DFT results

Task: estimate the r²SCAN+U result for the double perovskite Ba2CoWO6(100) surface (CoWO4 termination above O, from the bulk band edges).
Answer: ionization energy 6.28 eV

Task: estimate the r²SCAN+U result for a (001) slab of NbVO<sub>4</sub> (space group C2/m) (2 O termination above V, from the bulk band edges).
Answer: ionization energy 5.23 eV